formula	symmetry	system	functional	remark	result
MgLaAgGe2	F222	-	DFT-HSE06	-	theoretical bandgap 0.00 eV
Ga5N4As	R3m	-	PET-MAD-S 1.6 (machine-learned potential)	-	incompressibility 146 GPa
WSnSrO6	No. 149	-	DFT-PBEsol	-	static dielectric constant ε_0 16.6
Pt4Se3S	No. 121	-	DFT-r2SCAN	-	average volume per atom 20.9 Å³ per atom
Cs2PdSe2	Immm	-	DFT-r2SCAN	-	electron effective mass 1.02 mₑ
Nb2WC3	No. 38	-	DFT-r2SCAN	-	average volume per atom 11.2 Å³ per atom
LiTaTi2	No. 123	-	PET-OMat-S (machine-learned potential)	-	heat of formation 0.21 eV/atom
AlNiSc2	No. 123	-	DFT-r2SCAN	-	wavenumber of the lowest-lying optical phonon at the Brillouin zone centre (negative if imaginary) 114.8 1/cm
BaSiTeO6	No. 188	-	vdW-DF2	doubtful	harmonic mean of the directional hole effective masses 2.248 mₑ
ZnMgTi2Sc4N2	No. 139	-	optB88-vdW	doubtful: it includes the strain energy of another functional's geometry	heat of formation -0.93 eV/atom
V2TaCN2	No. 8	-	DFT (LDA)	doubtful: it includes the strain energy of another functional's geometry	heat of formation -1.07 eV/atom
V2MoWO10	P-4	-	r2SCAN+D3(BJ)	not the ground state	heat of formation -2.36 eV/atom
Y10CuAu	I4/mmm	-	DFT-PBEsol	-	elastic stiffness c33 59.89 GPa; elastic stiffness c44 34.74 GPa; Hill-averaged Poisson ratio 0.285; longitudinal wave velocity of the polycrystalline aggregate 3.770 km s⁻¹; transverse acoustic velocity v_T in polycrystalline form 2.067 km s⁻¹; θ_D^el 226.2 K
LaInSe2	R3m	on the lattice of YInSe2	PET-OMat-S (machine-learned potential)	-	wavenumber of the lowest-lying optical phonon at the Brillouin zone centre (negative if imaginary) 43.85 1/cm
magnesium gallium selenide (MgGa2Se4)	No. 111	-	DFT-HSE06	-	heat of formation -0.91 eV/atom
Ti4S2Se5Te	No. 156	-	BEEF-vdW	-	average volume per atom 23.8 Å³ per atom
Sc2MnO	No. 160	-	DFT-r2SCAN	-	heat of formation -1.54 eV/atom
Al2BiScO6	No. 146	-	MS2	doubtful: it includes the strain energy of another functional's geometry	mixing energy relative to BiAlO3 and ScAlO3 in the R3c structure 40.40 meV per atom
Pb4Mg2S5Se	No. 25	-	DFT-PBEsol	-	theoretical lowest direct bandgap 0.869 eV
sodium orthotantalate (Na3TaO4)	No. 12	-	DFT (LDA)	-	average volume per atom 11.3 Å³ per atom
In2KCsO2	No. 8	shear strain of +2.4% between the [001] and [010] directions	HISS	-	theoretical bandgap 1.41 eV
PtSnZrS4Se2	No. 8	-	rVV10	-	heat of formation -0.77 eV/atom
corundum divanadium trioxide	-	+2% (11-20) biaxial strain, out-of-plane dimension fixed	optB88-vdW	-	net magnetization 0.45 μ_B/atom
ScLa3O	No. 221	-	DFT-PBEsol	-	incompressibility 62 GPa